DFT results

With r²SCAN+rVV10, we obtain for a surface Ti atom (bonded to 8 Si, and to C and Co of the adsorbate; 0.1 Å below the adsorbate-free surface's top heavy atom) beside reacted Co(CO)3(NO) (split into C3CoO3 (on Si and Ti), N (on Si and Ti) and O (on Si and Ti)) on bare C54-TiSi2(001) (coverage 0.64 per nm²) (remark: the thin slab distorts; the surface is metastable, as it has a lower form; other products may be lower) a shortest bond length Ti-Si of 2.54 Å, a longest bond length Ti-Si of 2.92 Å, a bond length Ti-C (to the adsorbate) of 2.74 Å and a bond length Ti-Co (to the adsorbate) of 2.77 Å.
With harmonic transition-state theory on optB88-vdW//rev-vdW-DF2, we obtain for Al(CH2CHCH2)I(a) → AlI(a) + CH2CHCH2(a) at the Al-terminated Ni2Al3(10-11) surface (remark: the same calculation in rev-vdW-DF2 missed its lab check on barriers) a log10 of the forward rate constant in s⁻¹ (200 °C) of 5.4, a log10 of the forward rate constant in s⁻¹ (300 °C) of 6.8, a log10 of the forward rate constant in s⁻¹ (400 °C) of 7.9 and a log10 of the backward rate constant in s⁻¹ (300 °C, per site at unit coverages) of 4.4.
With RPBE ΔSCF on r²SCAN+rVV10 geometries, we obtain for an O atom (bonded to W, and to Al of the surface) of intact adsorbed WOCl4 on bare, unpassivated (110) NiAl (adsorbed at a surface density of 1.08 × 10¹⁴ per cm²) (remark: not checked against measurements; partly dissociated, with a bond stretched by over 18%) a core-level O 1s binding-energy shift (relative to O bonded to W in gaseous WOCl4, after adding the adsorbate-free surface's work function) of -3.37 eV.
With ωB97M-V//ωB97X-D3(BJ), we obtain for gaseous TeH(NiPr2) (name: (diisopropylamido)hydridotellurium) a N 2p share of the orbital emptied by vertical ionization of 71 %, a C 2p share of the orbital emptied by vertical ionization of 15 %, a H 1s share of the orbital emptied by vertical ionization of 8 % and a root-mean-square radius of the orbital emptied by vertical ionization of 1.7 Å.
With HSE06 hybrid DFT, we obtain for interstitial H near the interface of HfO2 on Ge(001) (5.3 Å into the Ge from interface 2, the lower (001) face of Ge against HfO2, bonded to 2 Ge at charge +1, bonded to 1 Ge at charge -1) (remark: one site in one model; its depth differs with its charge; this method missed its lab check) an effective correlation energy U (charge 0) of -0.41 eV.
Calculations on cleavage along the (111) plane of cubic Ge (space group Fd-3m, cubic) (split where the atomic layer spacing is 2.46 Å) with r2SCAN meta-GGA yield a largest atomic magnetic moment (at a rigid opening of 1.9 Å) of 0.23 μB, a largest atomic magnetic moment (at a rigid opening of 2.6 Å) of 0.27 μB, a largest atomic magnetic moment (at a rigid opening of 3.6 Å) of 0.28 μB and a largest atomic magnetic moment (rigidly separated, far apart) of 0.28 μB.
With DFT-LDA, we obtain for Pca2₁ ZrO2 with 6.25% Ga on cation sites, compensated by vacancies on 1.56% of O sites ((111) layer under equibiaxial strain of +1%, one Zr30Ga2O63 special quasi-random cell, domain-wall-free switching through Pbcm with oxygen displaced across the cation layers) (remark: the same calculation in r2SCAN+rVV10 missed its lab check; real films switch at far lower fields) an intrinsic coercive field from the path's steepest slope (forward) of 15.4 MV/cm and an intrinsic coercive field from the path's steepest slope (backward) of 15.4 MV/cm.
Calculations on a short-circuited WSi2(110)/wurtzite Al0.86B0.14N(0001)/WSi2(110) capacitor (8 cation planes thick, ordered alloy with zigzag chains of the rarer cation, tetragonal WSi2 strained to fit the film, single domain, at the interface that the polarization points away from) with r²SCAN+rVV10 (remark: not checked against measurements; an interface reacted) yield a distance from the film's outermost cations to the electrode's first plane of 2.73 Å, a buckling of the electrode's first plane of 0.67 Å, a Bader charge of the nearer half of the electrode of 5.10 e/nm², a mean Bader charge of the film's outermost N of -2.24 e and a greatest height of the film's N beyond its outermost cations of 1.10 Å.
With LAK on r²SCAN geometries, we obtain for an O atom (bonded to 1 In and 2 Zn; 3.40 Å from the defect) at an O vacancy (charge +2; the missing O was bonded to 2 In and 1 Ga; nearest metals Ga at 2.0 Å, In at 2.2 Å, In at 2.5 Å, Ga at 3.3 Å and Zn at 3.6 Å) in non-crystalline In–Ga–Zn oxide with [In]:[Ga]:[Zn] = 2:1:2 (remark: such values missed their lab check; a learned potential made the glass; includes a lasting rearrangement of the glass; the sign means little, as η is near 1) a quadrupole coupling C_Q of ¹⁷O of -1.31 MHz.
With one-shot HSE06 on r²SCAN+rVV10 orbitals and geometries, we obtain for a free-standing (-111) slab of monoclinic (P21/c) Hf0.5Zr0.5O2 with 6 cation layers (Hf and Zr in alternate planes, with 2 H2O taken up on each face, doped with 1 Ti for Hf per 44 Å² cell, dopants in the outermost cation layer at the face with the higher vacuum level before doping) (remark: not checked against measurements) a solution energy (taking up rutile TiO2 and giving off monoclinic HfO2) of 0.264 eV per Ti.
Calculations on an O atom (bonded to 4 In at 2.10 to 2.18 Å) in amorphous indium zinc oxide with an atomic In:Zn ratio of 5:1 (defect-free, melt-quenched sample 5) with HSE06 on r²SCAN geometries (remark: such values missed their lab check; a learned potential made the glass) yield a quadrupole coupling C_Q of ¹⁷O of -2.25 MHz.
With r²SCAN+rVV10, we obtain for the etch reaction MnCl2(s) + 2 NMe3(g) → MnCl2(NMe3)2(g) of MnCl2 in its bulk form (space group R-3m) an overall reaction energy per atom removed of -0.04 eV.